DFT results

rhombohedral InSbTe<sub>2</sub> (space group R3m) by PET-OMat-S (machine-learned potential) -> formation energy -0.17 eV/atom
monoclinic Cu<sub>2</sub>Sb<sub>2</sub>S<sub>5</sub> (space group C2/m), two-dimensional structure, 1L by HSE06+D3(BJ) (remark: doubtful: it includes the strain energy of another functional's geometry) -> formation energy -0.10 eV/atom